crystal	system	functional	remark	result
unpassivated (110) face of rutile-structured SnO2	ordered monolayer of the phosphonic acid C12H11O3P (R-PO(OH)2 → RPO3H* + H*, R = biphenyl-4-yl, H* on a surface anion), 3.11 molecules per nm², 2 per cell	r2SCAN+rVV10 on rev-vdW-DF2 geometries	this kind of calculation missed its lab check; sensitive to the slab's thickness; such changes were mostly too negative; a proton has passed between the heads, so the equation gives their average form	change in work function on coating (the step in the vacuum level, with no band bending) -1.90 eV
adsorbate-free Rh(111) surface	ordered monolayer of the phosphonic acid C12H24F3O3P (R-PO(OH)2 → RPO3H* + ½ H2, R = 12,12,12-trifluorododecyl), 4.6 molecules per nm², 2 per cell	optB88-vdW on rev-vdW-DF2 geometries	this kind of calculation missed its lab check; such changes were mostly too negative; noisy by about 0.05 eV	change in work function on coating -0.14 eV
bare wurtzite ZnO(10-10)	ordered monolayer of the carboxylic acid C7HF5O2 (R-COOH → RCOO* + H*, R = pentafluorophenyl, H* on a surface anion), 2.39 molecules per nm², 2 per cell	BEEF-vdW on rev-vdW-DF2 geometries	this kind of calculation missed its lab check; such changes were mostly too negative	change in work function on coating (the step in the vacuum level, with no band bending) -0.04 eV
unfunctionalized NiAl(110)	ordered monolayer of the amine C10H6F17N (R-NH2 → RNH2*, R = 1H,1H,2H,2H-perfluorodecyl), 3.46 molecules per nm², 2 per cell	BEEF-vdW on rev-vdW-DF2 geometries	this kind of calculation missed its lab check; such changes were mostly too negative	change in work function on coating -1.40 eV
adsorbate-free Al(111) surface	ordered monolayer of the thiol C7H8S (R-SH → RS* + ½ H2, R = benzyl), 4.15 molecules per nm², 2 per cell	optB88-vdW on rev-vdW-DF2 geometries	this kind of calculation missed its lab check; such changes were mostly too negative; noisy by about 0.05 eV; a thicker slab binds a little more weakly	change in work function on coating -0.70 eV
clean hexagonal La2O3(0001)	ordered monolayer of the phosphonic acid C8H19O3P (R-PO(OH)2 → RPO3H* + H*, R = octyl, H* on a surface anion), 2.99 molecules per nm², 2 per cell	r2SCAN+rVV10 on rev-vdW-DF2 geometries	this kind of calculation missed its lab check; such changes were mostly too negative; protons moved, so the layer isn't quite the equation's product; includes a rearrangement of the surface	change in work function on coating (the step in the vacuum level, with no band bending) -0.35 eV
adsorbate-free W(110) surface	ordered monolayer of the carboxylic acid C7H5F9O2 (R-COOH → RCOO* + ½ H2, R = 1H,1H,2H,2H-perfluorohexyl), 3.54 molecules per nm², 1 per cell	r2SCAN+rVV10 on rev-vdW-DF2 geometries	this kind of calculation missed its lab check; such changes were mostly too negative; a carboxylate has bent over, and binds through its carbon too	change in work function on coating 0.70 eV
unfunctionalized AlN(10-10)	ordered monolayer of the alcohol C4H10O (R-OH → RO* + H*, R = butyl, H* on a surface anion), 4.32 molecules per nm², 2 per cell	rev-vdW-DF2	this kind of calculation missed its lab check; such changes were mostly too negative	change in work function on coating (the step in the vacuum level, with no band bending) -0.20 eV
bare Cu2O(111)	ordered monolayer of the carboxylic acid C7HF5O2 (R-COOH → RCOO* + H*, R = pentafluorophenyl, H* on a surface anion), 2.15 molecules per nm², 2 per cell	rev-vdW-DF2	this kind of calculation missed its lab check; such changes were mostly too negative; a non-stoichiometric surface may be more stable; protons moved, so the layer isn't quite the equation's product; includes a rearrangement of the surface	change in work function on coating (the step in the vacuum level, with no band bending) 0.14 eV
adsorbate-free Ta(110) surface	ordered monolayer of the carboxylic acid C5H10O2 (R-COOH → RCOO* + ½ H2, R = butyl), 3.72 molecules per nm², 2 per cell	optB88-vdW on rev-vdW-DF2 geometries	this kind of calculation missed its lab check; such changes were mostly too negative; noisy by about 0.05 eV; a carboxylate has bent over, and binds through its carbon too	change in work function on coating -1.30 eV
bare tetragonal SrTiO3(001), SrO-ended	ordered monolayer of the sulfonic acid C4H10O3S (R-SO3H → RSO3* + H*, R = butyl, H* on a surface anion), 4.95 molecules per nm², 3 per cell	BEEF-vdW on rev-vdW-DF2 geometries	this kind of calculation missed its lab check; such changes were mostly too negative	change in work function on coating (the step in the vacuum level, with no band bending) 2.11 eV
H-terminated Si(110) (one H per surface Si atom)	ordered monolayer of the alkene C6H12 (Si-H* + R-CH=CH2 → Si-CH2CH2R*, R = butyl), 3.19 molecules per nm², 2 per cell	rev-vdW-DF2	this kind of calculation missed its lab check; such changes were mostly too negative	change in work function on coating (the step in the vacuum level, with no band bending) -0.55 eV
hydroxylated α-Al2O3(1-102) with 4.1 μ1-OH and 4.1 bridging OH per nm²	ordered monolayer of the aminosilane C22H49NSi (O-H* + R-SiMe2(NMe2) → O-SiMe2R* + HNMe2, R = octadecyl), 2.05 molecules per nm², 1 per cell	optB88-vdW on rev-vdW-DF2 geometries	this kind of calculation missed its lab check; such changes were mostly too negative	change in work function on coating (the step in the vacuum level, with no band bending) 0.09 eV
unfunctionalized RuO2(110)	ordered monolayer of the phosphonic acid C12H27O3P (R-PO(OH)2 → RPO3H* + H*, R = dodecyl, H* on a surface anion), 3.4 molecules per nm², 2 per cell	BEEF-vdW on rev-vdW-DF2 geometries	this kind of calculation missed its lab check; r2SCAN+rVV10's magnetism here may be an artefact; such changes were mostly too negative; a proton has passed between the heads, so the equation gives their average form; without spin, though the layer may be magnetic	change in work function on coating -0.33 eV
adsorbate-free Co(0001) surface	ordered monolayer of the phosphonic acid C12H11O3P (R-PO(OH)2 → RPO3H* + ½ H2, R = biphenyl-4-yl), 3.17 molecules per nm², 1 per cell	BEEF-vdW on rev-vdW-DF2 geometries	this kind of calculation missed its lab check; such changes were mostly too negative	change in work function on coating -1.43 eV
unfunctionalized GaN(10-10)	ordered monolayer of the carboxylic acid C19H38O2 (R-COOH → RCOO* + H*, R = octadecyl, H* on a surface anion), 3.04 molecules per nm², 1 per cell	rev-vdW-DF2	this kind of calculation missed its lab check; such changes were mostly too negative	change in work function on coating (the step in the vacuum level, with no band bending) -1.29 eV